Computed values

We ran ωB97M-V/SMD//B3LYP-D4 on the second intermediate in the aqueous oxidation of the Si-Si bond of SiF3-SiH2SiH3 (a cluster model of silicon) by HO2⁻ (3 further explicit waters, etchant at 1 mol/L, multistep oxidation; at this point: adduct) and found that its WBI of the Si–Si bond to the leaving group is 0.79, its IAO charge on the central Si atom is 1.65 e and its intrinsic atomic orbital (IAO) charge of the departing silicon is 0.07 e.
We ran ωB97M-V/SMD//B3LYP-D4 on the earliest first-order saddle point in the aqueous F⁻ cleavage of the Si-Si linkage of SiH(SiH$_{3}$)$_{2}$-SiH$_{3}$, a cluster representing silicon (no further explicit waters, etchant at 1 mol/L, associative path; at this point: Si-F forms) and found that its WBI of the Si–Si bond to the leaving group is 0.99, its IAO charge on the central Si atom is 0.13 e, its intrinsic atomic orbital (IAO) charge of the departing silicon is 0.42 e and its Wiberg bond order of the Si–F bond being formed is 0.12.
We ran ωB97M-V/SMD//B3LYP-D4 on the earliest first-order saddle point in the aqueous F⁻ cleavage of the Si-Si linkage of Si(OH)$_{3}$-SiH(SiH$_{3}$)$_{2}$, a cluster representing silicon (3 further explicit waters, etchant at 1 mol/L, associative path; at this point: Si-F forms) and found that its WBI of the Si–Si bond to the leaving group is 0.85, its IAO charge on the central Si atom is 1.57 e, its intrinsic atomic orbital (IAO) charge of the departing silicon is -0.09 e and its Wiberg bond order of the Si–F bond being formed is 0.21.
When the first intermediate in the aqueous cleavage of the Si-Si bond of Si(SiH3)2F-SiH3 (a cluster model of silicon) by water (helped by H3PO4) (3 further explicit waters, etchant at 1 mol/L, associative path; at this point: adduct) is calculated with ωB97M-V/SMD//B3LYP-D4, the WBI of the Si–Si bond to the leaving group is 0.79, the IAO charge on the central Si atom is 0.75 e, the intrinsic atomic orbital (IAO) charge of the departing silicon is 0.15 e and the Wiberg bond index of the newly formed Si–O bond is 0.62.